Simulation summary

formula, symmetry, functional, remark, hole mass (harmonic mean over directions) [m_e]
AlB4N5, I-4m2, PBEsol, doubtful, 0.943